Within HSE06+SOC, the Ga0.6875In0.3125P/Mg0.9375Cd0.0625S heterojunction (substrate: Ge(110)) (remark: this method failed a lab check: barrier for electrons) is found to have a conduction band offset of the second layer with respect to the first layer of 0.283 eV.
the Ga0.875In0.125Sb/Al0.4375In0.5625As heterojunction (substrate: GaSb(001)) was studied in HSE06+SOC, where its conduction band offset of the second layer with respect to the first layer equals -0.293 eV, its valence band offset of the first layer with respect to the second layer equals 0.727 eV, its calculated Eg(first layer) equals 0.453 eV and its calculated Eg(second layer) equals 0.887 eV.
Within HSE06+SOC, In0.875Ga0.125As/Al0.5Ga0.5As0.375Sb0.625 on In0.375Al0.625As(001) is found to have a conduction band offset of the second layer with respect to the first layer of 1.12 eV, a valence band offset of the first layer with respect to the second layer of -0.237 eV, a calculated Eg(first layer) of 0.376 eV and a calculated Eg(second layer) of 1.25 eV.
the Ge/GaSb0.625As0.375 heterojunction (substrate: In0.3125Al0.25Ga0.4375As(110)) was studied in HSE06+SOC (remark: this method failed a lab check: barrier for electrons), where its conduction band offset of the second layer with respect to the first layer equals 0.468 eV.
Within HSE06+SOC, In0.625Ga0.375As/AlSb on GaSb(110) is found to have a conduction band offset of the second layer with respect to the first layer of 1.50 eV, a valence band offset of the first layer with respect to the second layer of -0.126 eV, a calculated Eg(first layer) of 0.0594 eV and a calculated Eg(second layer) of 1.43 eV.
the Ga0.1875Al0.8125N/GaN heterojunction (substrate: GaN(0001)) was studied in HSE06+SOC, where its conduction band offset of the second layer with respect to the first layer equals -1.02 eV, its calculated Eg(first layer) equals 4.67 eV and its calculated Eg(second layer) equals 3.22 eV.
the Si/Ge0.90625Si0.09375 heterojunction (substrate: Si(110)) was studied in HSE06+SOC, where its conduction band offset of the second layer with respect to the first layer equals 0.126 eV, its valence band offset of the first layer with respect to the second layer equals -0.985 eV, its calculated Eg(first layer) equals 1.12 eV and its calculated Eg(second layer) equals 0.263 eV.
Within a dielectric-dependent hybrid+SOC, BaSn0.75Ge0.25O3/SrZrO3 on SrZrO3(001) (remark: this method failed a lab check: barrier for electrons) is found to have a conduction band offset of the second layer with respect to the first layer of 3.33 eV.
Within HSE06+SOC, In0.625Al0.0625Ga0.3125As/In0.75Al0.25P on InP(001) is found to have a conduction band offset of the second layer with respect to the first layer of 0.646 eV, a valence band offset of the first layer with respect to the second layer of 0.484 eV, a calculated Eg(first layer) of 0.630 eV and a calculated Eg(second layer) of 1.76 eV.
Within HSE06+SOC, the In0.1875Ga0.8125As0.6875Sb0.3125/Al0.4375Ga0.5625As0.1875Sb0.8125 heterojunction (substrate: InP(001)) is found to have a conduction band offset of the second layer with respect to the first layer of 0.737 eV, a valence band offset of the first layer with respect to the second layer of -0.214 eV, a calculated Eg(first layer) of 0.569 eV and a calculated Eg(second layer) of 1.09 eV.
Within HSE06+SOC, In0.6875Ga0.3125As/In0.5Ga0.5As0.75Sb0.25 on In0.75Al0.25As(001) is found to have a conduction band offset of the second layer with respect to the first layer of 0.196 eV, a valence band offset of the first layer with respect to the second layer of -0.208 eV, a calculated Eg(first layer) of 0.405 eV and a calculated Eg(second layer) of 0.393 eV.
the GaSb0.625As0.375/In0.1875Al0.8125As0.9375Sb0.0625 heterojunction (substrate: InP(001)) was studied in HSE06+SOC, where its conduction band offset of the second layer with respect to the first layer equals 0.226 eV, its valence band offset of the first layer with respect to the second layer equals 0.783 eV, its calculated Eg(first layer) equals 0.648 eV and its calculated Eg(second layer) equals 1.66 eV.